DFT results

Crystal  Space group  Functional  Remark  Formation energy [eV/atom]  observed
In4PSb3  I-42m  DFT-r2SCAN  -  -0.26  -
GaBiSe2  C2/c  BEEF-vdW  doubtful: it includes the strain energy of another functional's geometry  -0.29  -
ordered Cs2NaSb0.5P0.5  P-6m2  PET-MAD-S 1.6 (machine-learned potential)  -  -0.45  -
CoAgCu2  P2/m  optB86b-vdW  -  0.27  -
Ba2PdTe  R-3m  r2SCAN+rVV10  -  -1.21  -
Co5NiCu  I4mm  PET-OMat-S (machine-learned potential)  -  0.05  -
Ga2SbPAs2  P3m1  DFT-PBEsol  -  -0.09  -
NiCu  Pm-3m  revTPSS  -  0.10  -
BaMgAuSi2  I-4m2  DFT (LDA)  -  -0.53  -
C16H4F6P2Te2  P-1  r2SCAN+rVV10  -  -0.26  -
IrO2 (iridium oxide)  P42/mnm  DFT (LDA)  -  -1.20  formation enthalpy = -242 kJ/mol, or -0.837 eV/atom
Ga3AlO6  Cmc21  rSCAN  doubtful: it includes the strain energy of another functional's geometry  -2.34  -